We ran DFT-HSE06 on an O vacancy with added Cl near the interface of orthorhombic Hf0.5Zr0.5O2(100) on amorphous SiO2 (located 0.3 Å inside the orthorhombic Hf0.5Zr0.5O2 layer from interface 1) (remark: one site in one model; a metastable level; includes a wider rearrangement of the stack; this method missed its lab check) and found that its (+3/+2) charge transition level above the VBM of orthorhombic Hf0.5Zr0.5O2 is 1.03 eV, its (+2/+1) charge transition level above the VBM of orthorhombic Hf0.5Zr0.5O2 is 0.73 eV, its (+1/0) charge transition level above the VBM of orthorhombic Hf0.5Zr0.5O2 is 5.22 eV and its (0/-1) charge transition level above the VBM of orthorhombic Hf0.5Zr0.5O2 is 3.87 eV.